With GGA-PBEsol, we obtain for the Hf2VC3 (001) surface (space group I4/mmm, No. 139) (thickness t = 13.3 Å) a surface energy of 1.75 J/m2.
Calculations on Ba3SrPt4In8 (space group Cm) with SevenNet-l3i5 (machine-learned potential) yield a transverse speed of sound in a polycrystal of 1.222 km/s and an elastic Debye temperature of 135.6 K.
Calculations on AsP (space group P2/m) with rVV10 yield a lattice constant a of 4.298 Å, a lattice constant b of 3.635 Å, a lattice constant c of 5.712 Å, a density of 4.047 g/cm³, a mean distance to the nearest neighbour of 2.352 Å and a β of the conventional cell of 103.2 °.
Calculations on N_O (site 1 of 9) in GaAlO3 (space group Cm, No. 8) (1-in-27 replacement) with LDA yield a net spin moment of the cell of 1 μB and a largest spin moment on one atom of 0.629 μB.
With HSE, we obtain for Te substituting for Sb in Rb2SnSb2 (space group C2/c) (1 in 12) a calculated widest gap near the Fermi level of 0.632 eV, a calculated gap between filled and empty levels of 0.338 eV, a net spin moment of the cell of 1 μB and a largest spin moment on one atom of 0.095 μB.
With HSE, we obtain for SnGe2Si2 (space group C2/m, No. 12) a calculated band gap of 0.76 eV.
With GGA-PBEsol, we obtain for the CaAuSb (10-10) surface (space group P63mc, No. 186) (thickness t = 4.0 Å) an ionization energy of 3.72 eV.
With OFR2, we obtain for Y3PdNiCuAl3 (space group P3, No. 143) a density of states within about 0.4 eV of the Fermi level of 0.698 states/eV per atom.
Calculations on ZrAl2Si (space group I4/mmm, No. 139) with r²SCAN yield a lattice constant a of 3.843 Å and a lattice constant c of 9.008 Å.
With GAM, we obtain for GaTeSiAs (space group P3m1, No. 156) a hole mass (harmonic mean over directions) of 0.248 m_e.
Calculations on Ca substituting for Ta (site 2 of 2) in SrTa4O11 (space group P6322) (1 in 8) with GGA-PBEsol yield a net spin moment of the cell of 3 μB and a largest spin moment on one atom of 0.447 μB.
Calculations on the (100) surface of CaCo2B2N (space group I4/mmm) (6.9 Å film) with GGA-PBEsol yield a surface energy of 2.25 J/m2.